Calculated properties

In experiments on CuCr2Se4 (Fd-3m), the saturation moment per atom is 0.706 μB (spinel, 4 K). Calculations on CuCr2Se4 (Fd-3m) with DFT (PBEsol) yield a net magnetization of 0.74 Bohr magnetons per atom. With HISS, we obtain for a (100)-oriented surface of Cs$_{4}$RuO$_{4}$ (I4/m) (t$_{film}$ = 12.8 Å) (remark: not the ground state) a net magnetization of 0.22 Bohr magnetons per atom. Calculations on DyBiV2O8 (I-4m2) with r2SCAN meta-GGA yield a net magnetization of 0.42 Bohr magnetons per atom. Calculations on a (10$\bar{1}$0)-oriented surface of GdPt$_{2}$In (P6$_{3}$/mmc) (t$_{film}$ = 3.9 Å) with r2SCAN meta-GGA yield a net magnetization of 1.83 Bohr magnetons per atom. With r2SCAN+rVV10, we obtain for the (110) surface of Cs2LiFeCl6 (Fm-3m) (10.6 Å film) (remark: not the ground state) a net magnetization of 0.50 Bohr magnetons per atom. With DFT (PBEsol), we obtain for NiAgPd$_{2}$In (Cm) a net magnetization of 0.18 Bohr magnetons per atom. With r2SCAN meta-GGA, we obtain for Ni3Fe2Pt (P1) a net magnetization of 1.42 Bohr magnetons per atom. Calculations on TiAu2Al (P4/mmm) with MS0 yield a net magnetization of 0.27 Bohr magnetons per atom.